Ge2MgPtSr (I-4m2), +2.25% biaxial strain in the (001) plane, other dimensions held by DFT-PBEsol -> theoretical band gap 0.00 eV
RbAgAu2Se2 (C2/m) by PET-OMat-S (machine-learned potential) -> formation energy -0.48 eV per atom
tetragonal silver indium selenide by HISS -> theoretical band gap 1.31 eV; vs experiment: band gap = 1.2 eV (chalcopyrite, 298 K)
PtSrZn (P63/mmc) by DFT-PBEsol -> elastic constant C44 30.99 GPa, Drude plasma energy (mean over directions) 5.000 eV, Drude plasma energy (in the basal plane) 5.429 eV, Drude plasma energy (along c) 4.008 eV, resistivity times mean free path, ρλ (mean over directions) 16.17 10⁻¹⁶ Ω m², resistivity times mean free path, ρλ (in the basal plane) 14.03 10⁻¹⁶ Ω m²
scheelite zirconium germanate, +3% biaxial strain in the (001) plane by DFT-r2SCAN -> static dielectric constant 18.6
CdPb2S2Se (Cm), +1% biaxial strain in the (001) plane by mBEEF -> volume 28.8 Å³ per atom
Sr2Au (I4/mmm) by SevenNet-l3i5 (machine-learned potential) -> bulk modulus 26 GPa
B2CoIr2Sc (Cccm), +1% biaxial strain in the (010) plane by DFT-r2SCAN -> longest distance from Sc to its first shell of neighbours 3.062 Å, strain normal to the (010) plane -0.780 %